First-principles data

harmonic transition-state theory on RPBE//rev-vdW-DF2 run on reaction RuCp2* + O* → Ru(cyclo[CCHCHCHCH])(Cp)* + OH* on Ru(10-15) (remark: a lower minimum lies just before the saddle) finished: 200 °C forward rate constant per site at unit coverages, log10(k/s⁻¹) = 1.5, 300 °C forward rate constant per site at unit coverages, log10(k/s⁻¹) = 3.5, 400 °C forward rate constant per site at unit coverages, log10(k/s⁻¹) = 5.0
harmonic transition-state theory on optB88-vdW//rev-vdW-DF2 run on PH2(ads) → PH(ads) + H(ads) on the Mo(110) surface (remark: the same calculation in rev-vdW-DF2 missed its lab check on barriers) finished: log10 of the forward rate constant in s⁻¹ at 200 °C = 13.0, log10 of the forward rate constant in s⁻¹ at 300 °C = 13.0, log10 of the forward rate constant in s⁻¹ at 400 °C = 13.0, 300 °C reverse rate constant per site at unit coverages, log10(k/s⁻¹) = 4.1